Computed values

According to rVV10, C4H5AsO4S (P-1) has a compression modulus of 13 GPa. According to r2SCAN, MnFe4PdNi2 (Pmmm) has an electronic density of states near the Fermi level (within about 0.2 eV) of 0.420 states/eV per atom, a spin polarization ratio near the Fermi energy of -39.39 % and a largest local spin magnetic moment μ_spin of 3.653 μB. At the r2SCAN+D3(BJ) level, CsAs4N3O6 (#191) shows a harmonic mean of the directional hole effective masses of 2.283 m_e and a median photon energy of the optical transitions of 7.989 eV. At the r2SCAN level, rock-salt ScN (Fm-3m) (-0.75% biaxial strain in the (110) plane) shows a theoretical smallest direct gap of 1.227 eV. In experiments on unstrained ScN (rock-salt, Fm-3m), the smallest direct gap is 2.1 eV. At the PBEsol+DMFT level, ScTiCu4 (#123) shows a largest persistent d-electron local moment in the paramagnet of 0.345 μB, a largest unscreened (instantaneous) d-shell local moment of 1.684 μB and a quasiparticle mass renormalization of 1.312. At the HSE06 level, SbNiH6 (#148) (3 GPa) shows a theoretical band gap of 0.00 eV. At the SCAN level, Ga2Al2PAs3 (P3m1) (-1% uniaxial strain along [0001]) shows an electron effective mass of 0.16 m_e. At the HSE06 level, Pb4SSe2Te (#12) (ε_biax = -0.75% in the (001) plane) (remark: doubtful: the step to a band edge, which was taken from another method's bands, may not hold here) shows a theoretical band gap of 0.74 eV. According to HSE06, BaSn2Te3 (#164) (uniaxial [0001] strain of +1.2%) has a volume of 36.0 Å³/atom. According to PBEsol, FeCo3Pt3 (#160) has an enthalpy of formation of 0.00 eV atom⁻¹. According to r2SCAN0, GeSi2 (P-3m1) has a theoretical smallest direct gap of 2.044 eV. At the HSE06 level, CuHg2GaTe4 (I-42m) shows a theoretical band gap of 0.53 eV. At the HSE06 level, tetragonal rutile VO2 (under +4.5% shear between [001] and [100]) shows a net magnetization of 0.33 μB per atom. According to MN15-L, ZrSi3C4 (#38) (with the lattice vectors of TiSi3C4) has a theoretical band gap of 0.93 eV. At the vdW-DF3-opt1 level, TaRh (#129) shows a compression modulus of 232 GPa. According to HSE06, Yb4SiSe3 (Cmmm) has a theoretical band gap of 0.00 eV. At the LDA level, PdPt4 (#12) (uniaxial [010] strain of -1%) shows a theoretical band gap of 0.00 eV. At the r2SCAN level, NaClF (#139) (ε_biax = -0.8% in the (110) plane) shows an electron effective mass of 1.08 m_e. At the PET-OMat-S+D3(BJ) (machine-learned potential) level, P4SO6 (#14) (2 GPa) shows a softest optical mode frequency at q = 0 (negative if unstable) of 46.94 1/cm. At the PBEsol level, Pd7Si (#225) shows an enthalpy of formation of -0.24 eV atom⁻¹. At the LDA level, W2RuNi2Si4 (#156) shows an electronic density of states near the Fermi level (within about 0.2 eV) of 0.416 states/eV per atom. According to BEEF-vdW, Au3Cu2 (#164) (+3.6% strain along the [11-20] axis, no transverse cell relaxation) (remark: doubtful) has an E(ε) − E(0) of 8.005 meV/atom. According to r2SCAN, HfPd2NiGe2 (P-4m2) has an electronic density of states near the Fermi level (within about 0.2 eV) of 0.577 states/eV per atom. At the GAM level, wurtzite GeC (P63mc) shows a theoretical band gap of 2.80 eV.